DFT results

MACE-MPA-0 (machine-learned potential) run on NbMo3C2N2 in P3m1, -0.8% uniaxial strain along [11-20] finished: ΔE vs. the undeformed cell = 0.898 meV atom⁻¹, tension-positive uniaxial stress = -3.440 GPa
PBE run on SrFe2P2 in I4/mmm, No. 139 finished: N(E) within ~0.2 eV of E_F = 0.487 states/eV per atom
PET-MAD-S 1.6 (machine-learned potential) run on Mg4GeSiO8 in P3m1, No. 156, ε_[0001] = +0.8%, uniaxial finished: average volume per atom = 11 A^3/atom
r2SCAN run on Y2Ga3N5 in Immm finished: lowest q = 0 optical phonon frequency ν_opt (minus sign if imaginary) = -333.3 cm^-1